the first intermediate in the aqueous cleavage of the Si-F bond of Si(SiH3)3-F (a cluster model of silicon after a halogen's etch) by water, 2 further explicit waters, in pure water, associative path; at this point: adduct | ωB97M-V/SMD//B3LYP-D4 | Si-F Wiberg bond order (bond to the leaving group) 0.40 | intrinsic atomic orbital charge on the central Si 0.74 e | intrinsic atomic orbital charge on the leaving F -0.67 e | Si-O Wiberg bond order (new bond) 0.51